Calculated properties

AgAuTe in No. 12 by r2SCAN + SOC (remark: The undoped crystal's own electrons and holes change the coefficient by 10 μV/K or more up to 10²¹ per cm³ at 300 K, up to 10²¹ at 600 K and up to 10²¹ at 900 K, and the second set's often at heavier doping and lower temperature too. Those values hang on the overlap, and on giving electrons and holes the same relaxation time. r2SCAN can close a real gap. HSE06 gives these bands no gap) → σ/τ (no doping, third principal direction, T = 300 K) 71 ×10¹⁸ per Ω m s, σ/τ (no doping, third principal direction, T = 600 K) 72 ×10¹⁸ per Ω m s, σ/τ (no doping, third principal direction, T = 900 K) 74 ×10¹⁸ per Ω m s
Ru2SbAs3 in Pm by HSE06 + SOC → relaxation-time-normalized electrical conductivity of the undoped crystal along its most conductive axis at room temperature 1.1e-05 ×10¹⁸ per Ω m s, relaxation-time-normalized electrical conductivity of the undoped crystal along its most conductive axis at 600 K 0.019 ×10¹⁸ per Ω m s, relaxation-time-normalized electrical conductivity of the undoped crystal along its most conductive axis at 900 K 0.29 ×10¹⁸ per Ω m s, undoped σ/τ along the second-best conducting axis at room temperature 7.3e-06 ×10¹⁸ per Ω m s, undoped σ/τ along the second-best conducting axis at 600 K 0.013 ×10¹⁸ per Ω m s, undoped σ/τ along the second-best conducting axis at 900 K 0.22 ×10¹⁸ per Ω m s
PbS3 in P21/m by r2SCAN + SOC (remark: The undoped crystal's own electrons and holes change the coefficient by 10 μV/K or more up to 10¹⁸ per cm³ at 600 K and up to 10¹⁹ at 900 K, and the second set's often at heavier doping and lower temperature too. Those values hang on the gap, and on giving electrons and holes the same relaxation time. r2SCAN usually makes a gap too narrow. HSE06 gives these bands a gap of 0.60 eV) → σ/τ (no doping, third principal direction, T = 300 K) 0.00029 ×10¹⁸ per Ω m s, σ/τ (no doping, third principal direction, T = 600 K) 0.025 ×10¹⁸ per Ω m s, σ/τ (no doping, third principal direction, T = 900 K) 0.14 ×10¹⁸ per Ω m s
Bi8Se9 in No. 166 by HSE06 + SOC → intrinsic σ/τ along the a axis at room temperature 15 ×10¹⁸ per Ω m s, intrinsic σ/τ along the a axis at 600 K 20 ×10¹⁸ per Ω m s, intrinsic σ/τ along the a axis at 900 K 24 ×10¹⁸ per Ω m s
RuP3 in No. 2 by r2SCAN + SOC (remark: The undoped crystal's own electrons and holes change the coefficient by 10 μV/K or more up to 10¹⁸ per cm³ at 900 K, and the second set's often at heavier doping and lower temperature too. Those values hang on the gap, and on giving electrons and holes the same relaxation time. r2SCAN usually makes a gap too narrow. HSE06 gives these bands a gap of 1.91 eV) → relaxation-time-normalized electrical conductivity of the undoped crystal along its most conductive axis at 600 K 0.00017 ×10¹⁸ per Ω m s, relaxation-time-normalized electrical conductivity of the undoped crystal along its most conductive axis at 900 K 0.013 ×10¹⁸ per Ω m s, undoped σ/τ along the second-best conducting axis at 600 K 0.00011 ×10¹⁸ per Ω m s, undoped σ/τ along the second-best conducting axis at 900 K 0.0080 ×10¹⁸ per Ω m s, σ/τ (no doping, third principal direction, T = 600 K) 4.2e-05 ×10¹⁸ per Ω m s, σ/τ (no doping, third principal direction, T = 900 K) 0.0034 ×10¹⁸ per Ω m s
W2SeS3 in P-6m2 by HSE06 + SOC → intrinsic σ/τ along the a axis at 600 K 0.00018 ×10¹⁸ per Ω m s, intrinsic σ/τ along the a axis at 900 K 0.011 ×10¹⁸ per Ω m s
Bi3In5S12 in No. 12 by HSE06 + SOC → intrinsic electrical conductivity divided by the relaxation time at 900 K 4.9e-05 ×10¹⁸ per Ω m s
NbAs in I41md by HSE06 + SOC → intrinsic σ/τ along the a axis at room temperature 21 ×10¹⁸ per Ω m s, intrinsic σ/τ along the a axis at 600 K 40 ×10¹⁸ per Ω m s, intrinsic σ/τ along the a axis at 900 K 60 ×10¹⁸ per Ω m s, relaxation-time-normalized electrical conductivity of the undoped crystal parallel to the c axis at room temperature 5.5 ×10¹⁸ per Ω m s, relaxation-time-normalized electrical conductivity of the undoped crystal parallel to the c axis at 600 K 12 ×10¹⁸ per Ω m s, relaxation-time-normalized electrical conductivity of the undoped crystal parallel to the c axis at 900 K 18 ×10¹⁸ per Ω m s